First-principles data

DFT-PBEsol run on YBaCuFeO₅ (P4mm) (remark: doubtful) finished: density of electronic states g(E) within roughly 0.4 eV on either side of the Fermi level = 0.279 states/eV per atom, near-EF spin polarization = -20.91 %